Computed values

compound  system  theory  remark  total electron-impact ionization cross section at 50 eV [Å²]  total electron-impact ionization cross section at 70 eV [Å²]  total electron-impact ionization cross section at 100 eV [Å²]  total electron-impact ionization cross section at 200 eV [Å²]  total electron-impact ionization cross section at 500 eV [Å²]  total electron-impact ionization cross section at 1000 eV [Å²]
gaseous ReO(OH)  name: hydroxooxorhenium  binary-encounter-Bethe (BEB) theory on G0W0 levels//ωB97X-D3(BJ)  not checked against measurements  8.73  9.27  9.16  7.54  4.59  2.83
gaseous CoH(CO)3  name: tricarbonylhydridocobalt  binary-encounter-Bethe (BEB) theory on G0W0 levels//ωB97X-D3(BJ)  not checked against measurements  11.7  13.1  13.6  12.1  7.92  5.04
gaseous Mo(C2Me2)(CO)5  name: (2-butyne)pentacarbonylmolybdenum  binary-encounter-Bethe (BEB) theory on Hartree-Fock orbitals with an ωB97M-V threshold  not checked against measurements  24.3  26.7  26.8  22.3  13.6  8.39
gaseous MgCp(NEt2)  name: (cyclopentadienyl)(diethylamido)magnesium  binary-encounter-Bethe (BEB) theory on G0W0 levels//ωB97X-D3(BJ)  not checked against measurements  28.5  29.7  28.5  22.2  12.8  7.72
gaseous Zn(NEtMe)  name: (ethylmethylamido)zinc  binary-encounter-Bethe (BEB) theory on G0W0 levels//ωB97X-D3(BJ)  not checked against measurements  13.9  14.8  14.5  12.0  7.42  4.65
gaseous Ir(C5Me5)(CO)2  name: dicarbonyl(pentamethylcyclopentadienyl)iridium  binary-encounter-Bethe (BEB) theory on G0W0 levels//ωB97X-D3(BJ)  not checked against measurements  37.2  39.4  38.4  30.7  18.2  11.0
gaseous Mo(CO)(PMe3)  name: carbonyl(trimethylphosphine)molybdenum  binary-encounter-Bethe (BEB) theory on G0W0 levels//ωB97X-D3(BJ)  not checked against measurements  25.8  26.5  25.2  19.5  11.3  6.78
gaseous MoMe5  name: pentamethylmolybdenum  binary-encounter-Bethe (BEB) theory on G0W0 levels//ωB97X-D3(BJ)  not checked against measurements  23.2  24.0  23.0  17.8  10.3  6.19
gaseous HfCp2Cl  name: chlorobis(cyclopentadienyl)hafnium  binary-encounter-Bethe (BEB) theory on G0W0 levels//ωB97X-D3(BJ)  not checked against measurements  31.9  33.0  31.6  24.6  14.2  8.56
gaseous Ti(tBu)(OMe)3  name: (tert-butyl)trimethoxotitanium  binary-encounter-Bethe (BEB) theory on Hartree-Fock orbitals with an ωB97M-V threshold  not checked against measurements  24.4  26.5  26.4  21.6  13.0  7.93
gaseous LaCp2H  name: bis(cyclopentadienyl)hydridolanthanum  binary-encounter-Bethe (BEB) theory on G0W0 levels//ωB97X-D3(BJ)  not checked against measurements  30.3  31.3  29.9  23.1  13.3  8.01
gaseous Rh(allyl)(CO)  name: (allyl)(carbonyl)rhodium  binary-encounter-Bethe (BEB) theory on G0W0 levels//ωB97X-D3(BJ)  not checked against measurements  17.9  18.9  18.5  14.9  8.93  5.45
gaseous Re(NMe2)  name: (dimethylamido)rhenium  binary-encounter-Bethe (BEB) theory on G0W0 levels//ωB97X-D3(BJ)  not checked against measurements  16.0  16.3  15.5  12.0  6.96  4.20
gaseous Ni(CO)2(CNMe)  name: dicarbonyl(methyl isocyanide)nickel  binary-encounter-Bethe (BEB) theory on G0W0 levels//ωB97X-D3(BJ)  not checked against measurements  15.5  17.1  17.5  15.3  9.94  6.32
gaseous Mn(CO)2  name: dicarbonylmanganese  binary-encounter-Bethe (BEB) theory on G0W0 levels//ωB97X-D3(BJ)  not checked against measurements  10.2  11.2  11.4  9.85  6.29  3.95
gaseous HfClBr  name: bromochlorohafnium  binary-encounter-Bethe (BEB) theory on G0W0 levels//ωB97X-D3(BJ)  not checked against measurements; spin-contaminated  12.9  12.9  12.0  9.03  5.08  3.03
gaseous P(NH2)2  name: diamidophosphorus  binary-encounter-Bethe (BEB) theory on G0W0 levels//ωB97X-D3(BJ)  not checked against measurements  9.35  9.68  9.27  7.21  4.17  2.51
gaseous WCp(CO)  name: carbonyl(cyclopentadienyl)tungsten  binary-encounter-Bethe (BEB) theory on G0W0 levels//ωB97X-D3(BJ)  not checked against measurements; a ground state's spin is unsure  20.4  21.3  20.6  16.3  9.58  5.81
gaseous Ge(OH)  name: hydroxogermanium  binary-encounter-Bethe (BEB) theory on G0W0 levels//ωB97X-D3(BJ)  not checked against measurements  5.85  5.95  5.64  4.35  2.52  1.52
gaseous Pd(allyl)  name: (allyl)palladium  binary-encounter-Bethe (BEB) theory on G0W0 levels//ωB97X-D3(BJ)  not checked against measurements  16.0  16.6  16.1  12.9  7.67  4.67
gaseous Ag(Me-amd)  name: (N,N'-dimethylacetamidinato)silver  binary-encounter-Bethe (BEB) theory on G0W0 levels//ωB97X-D3(BJ)  not checked against measurements  22.2  23.4  22.8  18.4  11.0  6.72
gaseous Si(OH)(OtBu)2  name: bis(tert-butoxo)(hydroxo)silicon  binary-encounter-Bethe (BEB) theory on G0W0 levels//ωB97X-D3(BJ)  not checked against measurements  29.5  31.6  31.0  24.9  14.7  8.94
gaseous CuCp(PH3)  name: (cyclopentadienyl)(phosphine)copper  binary-encounter-Bethe (BEB) theory on G0W0 levels//ωB97X-D3(BJ)  not checked against measurements  19.4  20.7  20.5  17.0  10.6  6.60
gaseous MnEt(CO)4  name: tetracarbonyl(ethyl)manganese  binary-encounter-Bethe (BEB) theory on Hartree-Fock orbitals with an ωB97M-V threshold  not checked against measurements; its ionization threshold is unsure  16.2  18.2  18.7  16.1  10.1  6.33
gaseous As(iPr)3  name: triisopropylarsine  binary-encounter-Bethe (BEB) theory on Hartree-Fock orbitals with an ωB97M-V threshold  not checked against measurements  26.9  28.3  27.3  21.3  12.3  7.43
gaseous RhCp(chd)  name: (1,3-cyclohexadiene)(cyclopentadienyl)rhodium  binary-encounter-Bethe (BEB) theory on G0W0 levels//ωB97X-D3(BJ)  not checked against measurements  34.5  36.0  34.7  27.4  16.0  9.69
gaseous In(Me-amd)  name: (N,N'-dimethylacetamidinato)indium  binary-encounter-Bethe (BEB) theory on G0W0 levels//ωB97X-D3(BJ)  not checked against measurements  19.9  20.9  20.4  16.3  9.73  5.95
gaseous SeMePh  name: methyl(phenyl)selenium  binary-encounter-Bethe (BEB) theory on G0W0 levels//ωB97X-D3(BJ)  not checked against measurements  21.2  21.9  20.9  16.1  9.27  5.57
gaseous MgH(NiPr2)  name: (diisopropylamido)hydridomagnesium  binary-encounter-Bethe (BEB) theory on G0W0 levels//ωB97X-D3(BJ)  not checked against measurements  22.8  23.8  22.8  17.7  10.2  6.12
gaseous SiCl(NH3)  name: amminechlorosilicon  binary-encounter-Bethe (BEB) theory on G0W0 levels//ωB97X-D3(BJ)  not checked against measurements  11.5  11.4  10.6  7.92  4.44  2.64
gaseous InMe2(OPh)  name: dimethyl(phenoxo)indium  binary-encounter-Bethe (BEB) theory on G0W0 levels//ωB97X-D3(BJ)  not checked against measurements  25.7  27.2  26.5  21.2  12.6  7.70
gaseous Ru(PhEt)(dmbd)  name: (2,3-dimethylbutadiene)(ethylbenzene)ruthenium  binary-encounter-Bethe (BEB) theory on G0W0 levels//ωB97X-D3(BJ)  not checked against measurements  44.1  45.9  44.1  34.6  20.1  12.1